Calculated properties

According to r²SCAN-D4//ωB97X-D3(BJ), gaseous TeBr⁺ (triplet, cation of: tellurium monobromide) (remark: the singlet is spin-contaminated, so the true gap is probably about twice this) has a S–T gap E_singlet − E_triplet (without ZPVE) of 0.28 eV.

At the r²SCAN-D4//ωB97X-D3(BJ) level, gaseous TaEtCl2 (name: dichloro(ethyl)tantalum) (remark: the singlet is spin-contaminated, so the true gap may differ much; a ground state's spin is unsure) shows a S–T gap E_singlet − E_triplet (without ZPVE) of 0.03 eV.

According to B2GP-PLYP-D3(BJ)//ωB97X-D3(BJ), gaseous NbO⁻ (triplet, anion of: niobium monoxide) (remark: the singlet is spin-contaminated, so the true gap is probably about twice this; spin-contaminated) has a S–T gap E_singlet − E_triplet (without ZPVE) of 0.24 eV.

According to r²SCAN-D4//ωB97X-D3(BJ), gaseous RuMe(CO)⁺ (triplet, cation of: carbonyl(methyl)ruthenium) (remark: the singlet is spin-contaminated, so the true gap is probably about twice this) has a S–T gap E_singlet − E_triplet (without ZPVE) of 0.32 eV.

At the r²SCAN-D4//ωB97X-D3(BJ) level, gaseous IrF3 (name: iridium trifluoride) (remark: the singlet is spin-contaminated, so the true gap is probably about twice this) shows a S–T gap E_singlet − E_triplet (without ZPVE) of 0.35 eV.

At the B2GP-PLYP-D3(BJ)//ωB97X-D3(BJ) level, gaseous ZrF⁺ (triplet, cation of: zirconium monofluoride) (remark: the singlet is spin-contaminated, so the true gap is probably about twice this) shows a S–T gap E_singlet − E_triplet (without ZPVE) of 0.23 eV.

At the B2GP-PLYP-D3(BJ)//ωB97X-D3(BJ) level, gaseous MoBr3⁺ (triplet, cation of: molybdenum tribromide) (remark: the singlet is spin-contaminated, so the true gap may differ much) shows a S–T gap E_singlet − E_triplet (without ZPVE) of 0.24 eV.

At the PBE0-D3(BJ)//ωB97X-D3(BJ) level, gaseous Nb(OH)2⁻ (triplet, anion of: dihydroxoniobium) (remark: the singlet is spin-contaminated, so the true gap is probably about twice this) shows a S–T gap E_singlet − E_triplet (without ZPVE) of 0.28 eV.

According to ωB97M-V//ωB97X-D3(BJ), gaseous Os(OH)3⁺ (triplet, cation of: trihydroxoosmium) (remark: the singlet is spin-contaminated, so the true gap is probably about twice this) has a S–T gap E_singlet − E_triplet (without ZPVE) of 0.37 eV.

At the ωB97M-V//ωB97X-D3(BJ) level, gaseous NiCl2(PH3) (name: dichloro(phosphine)nickel) (remark: the singlet is spin-contaminated, so the true gap may differ much) shows a S–T gap E_singlet − E_triplet (without ZPVE) of 0.34 eV.

According to r²SCAN-D4//ωB97X-D3(BJ), gaseous PdH2 (name: palladium dihydride) (remark: the singlet is spin-contaminated, so the true gap may differ much; a species has a lower, rearranged form) has a S–T gap E_singlet − E_triplet (without ZPVE) of 0.55 eV.

According to B2GP-PLYP-D3(BJ)//ωB97X-D3(BJ), gaseous NiHF (name: fluorohydridonickel) (remark: the singlet is spin-contaminated, so the true gap is probably about twice this) has a S–T gap E_singlet − E_triplet (without ZPVE) of 0.76 eV.

At the r²SCAN-D4//ωB97X-D3(BJ) level, gaseous TiEtCl2⁻ (triplet, rearranged, anion of: dichloro(ethyl)titanium) (remark: the singlet is spin-contaminated, so the true gap is probably about twice this) shows a S–T gap E_singlet − E_triplet (without ZPVE) of 0.21 eV.

According to ωB97M-V//ωB97X-D3(BJ), gaseous VI2⁺ (triplet, cation of: vanadium diiodide) (remark: the singlet is spin-contaminated, so the true gap is probably about twice this) has a S–T gap E_singlet − E_triplet (without ZPVE) of 0.54 eV.

According to ωB97M-V//ωB97X-D3(BJ), gaseous IrHF2 (name: difluorohydridoiridium) (remark: the singlet is spin-contaminated, so the true gap is probably about twice this) has a S–T gap E_singlet − E_triplet (without ZPVE) of 0.29 eV.

According to B2GP-PLYP-D3(BJ)//ωB97X-D3(BJ), gaseous W(OH)2 (name: dihydroxotungsten) (remark: the singlet is spin-contaminated, so the true gap is probably about twice this; a ground state's spin is unsure) has a S–T gap E_singlet − E_triplet (without ZPVE) of 0.28 eV.

At the r²SCAN-D4//ωB97X-D3(BJ) level, gaseous ReF4⁺ (triplet, cation of: rhenium tetrafluoride) (remark: the singlet is spin-contaminated, so the true gap is probably about twice this) shows a S–T gap E_singlet − E_triplet (without ZPVE) of 0.37 eV.

According to B2GP-PLYP-D3(BJ)//ωB97X-D3(BJ), gaseous AgF2⁺ (triplet, cation of: silver difluoride) (remark: the singlet is spin-contaminated, so the true gap is probably about twice this; a ground state's spin is unsure) has a S–T gap E_singlet − E_triplet (without ZPVE) of 0.00 eV.

According to ωB97M-V//ωB97X-D3(BJ), gaseous ReF3 (name: rhenium trifluoride) (remark: the singlet is spin-contaminated, so the true gap is probably about twice this) has a S–T gap E_singlet − E_triplet (without ZPVE) of 0.40 eV.

At the ωB97M-V//ωB97X-D3(BJ) level, gaseous IrO⁻ (triplet, anion of: iridium monoxide) (remark: the singlet is spin-contaminated, so the true gap is probably about twice this) shows a S–T gap E_singlet − E_triplet (without ZPVE) of 0.31 eV.

At the PBE0-D3(BJ)//ωB97X-D3(BJ) level, gaseous TiCl2(NH2)⁻ (triplet, anion of: amidodichlorotitanium) (remark: the singlet is spin-contaminated, so the true gap may differ much) shows a S–T gap E_singlet − E_triplet (without ZPVE) of 0.23 eV.

At the B2GP-PLYP-D3(BJ)//ωB97X-D3(BJ) level, gaseous ZrCp(NH2) (name: amido(cyclopentadienyl)zirconium) (remark: the singlet is spin-contaminated, so the true gap is probably about twice this) shows a S–T gap E_singlet − E_triplet (without ZPVE) of 0.14 eV.

At the PBE0-D3(BJ)//ωB97X-D3(BJ) level, gaseous IrCl(CO) (name: carbonylchloroiridium) (remark: the singlet is spin-contaminated, so the true gap is probably about twice this) shows a S–T gap E_singlet − E_triplet (without ZPVE) of 0.25 eV.

According to PBE0-D3(BJ)//ωB97X-D3(BJ), gaseous TiCpMe (name: (cyclopentadienyl)(methyl)titanium) (remark: the singlet is spin-contaminated, so the true gap is probably about twice this) has a S–T gap E_singlet − E_triplet (without ZPVE) of 0.32 eV.

According to B2GP-PLYP-D3(BJ)//ωB97X-D3(BJ), gaseous Rh(C2H4)⁺ (triplet, cation of: (ethylene)rhodium) (remark: the singlet is spin-contaminated, so the true gap is probably about twice this) has a S–T gap E_singlet − E_triplet (without ZPVE) of 0.37 eV.

At the PBE0-D3(BJ)//ωB97X-D3(BJ) level, gaseous TiCl(NH3)⁺ (triplet, cation of: amminechlorotitanium) (remark: the singlet is spin-contaminated, so the true gap is probably about twice this) shows a S–T gap E_singlet − E_triplet (without ZPVE) of 0.41 eV.

According to PBE0-D3(BJ)//ωB97X-D3(BJ), gaseous Ir(EtCp) (name: (ethylcyclopentadienyl)iridium) has a S–T gap E_singlet − E_triplet (without ZPVE) of 0.31 eV.

At the B2GP-PLYP-D3(BJ)//ωB97X-D3(BJ) level, gaseous SbO⁻ (triplet, anion of: antimony monoxide) (remark: the singlet is spin-contaminated, so the true gap is probably about twice this) shows a S–T gap E_singlet − E_triplet (without ZPVE) of 0.22 eV.

According to ωB97M-V//ωB97X-D3(BJ), gaseous TiCl2(NEt2)⁻ (triplet, anion of: dichloro(diethylamido)titanium) (remark: the singlet is spin-contaminated, so the true gap may differ much) has a S–T gap E_singlet − E_triplet (without ZPVE) of 0.23 eV.

At the PBE0-D3(BJ)//ωB97X-D3(BJ) level, gaseous WMe5⁻ (triplet, anion of: pentamethyltungsten) (remark: the singlet is spin-contaminated, so the true gap is probably about twice this) shows a S–T gap E_singlet − E_triplet (without ZPVE) of 0.39 eV.

At the ωB97M-V//ωB97X-D3(BJ) level, gaseous TeCl⁺ (triplet, cation of: tellurium monochloride) (remark: the singlet is spin-contaminated, so the true gap is probably about twice this) shows a S–T gap E_singlet − E_triplet (without ZPVE) of 0.29 eV.

At the r²SCAN-D4//ωB97X-D3(BJ) level, gaseous CH3OO⁺ (triplet, cation of: methylperoxyl radical) (remark: the singlet is spin-contaminated, so the true gap may differ much; the ion is at best metastable) shows a S–T gap E_singlet − E_triplet (without ZPVE) of 0.25 eV.